Computed values

According to BEEF-vdW, a Zn_Cu center in spinel GeCu2O4 (on 1 of 8 sublattice sites) (remark: not the ground state) has a total magnetic moment per cell of 6.987 μ_B and a maximum local spin moment of 0.613 μ_B.

At the r2SCAN+rVV10 level, V2TaNb2C5 (C2/m) shows a calculated bandgap energy of 0.00 eV.

According to PBEsol+U, a Co_Zn center (site 1 of 2) in monoclinic zinc diarsenide (on 1 of 8 sublattice sites) has a calculated E_LUMO − E_HOMO of 0.071 eV.

According to HISS, a Nb_As^{×} center (site 6 of 6) in NbMo3As6 (Cm) (30-atom supercell) has a density of states within about 0.4 eV of the Fermi energy of 0.330 states/eV per atom.